DFT results

ordered Sn0.0625Ge0.0625Si0.875 [#111]; GFN1-xTB (tight binding); volume: 22.6 Å³ per atom
C3Si [P-4m2], +2% biaxial strain in the (001) plane; Tersoff (force field); volume: 9.0 Å³ per atom
Hf4Sn2SiGeO16 [P-4m2], +0.8% uniaxial strain along [110]; PBEsol; volume: 12.2 Å³ per atom
ordered NiSe0.5Te0.5 [#164]; PBE; volume: 17.0 Å³ per atom
Co3NiB2 [#42], -0.75% uniaxial strain along [010]; PBE; volume: 8.7 Å³ per atom
Zr2CN [#123], +1.5% biaxial strain in the (100) plane; PBEsol; volume: 12.5 Å³ per atom
WMoTe4 [P-6m2], +3% biaxial strain in the (0001) plane; optB88-vdW; volume: 28.1 Å³ per atom
Y2ScAlO6 [#187], at 3 GPa; PBE; volume: 12.7 Å³ per atom
GaSb2PAs2 [#119]; PBE; volume: 28.5 Å³ per atom
zinc-blende SiGe [F-43m], -2% uniaxial strain along [111]; PET-OMAD-S (machine-learned potential); volume: 21.0 Å³ per atom
CaAl2ZrSe6 [#121]; SevenNet-0 (machine-learned potential); volume: 22.5 Å³ per atom
ordered Mg0.5Cd0.5Se [#186]; PET-OMat-S (machine-learned potential); volume: 28.4 Å³ per atom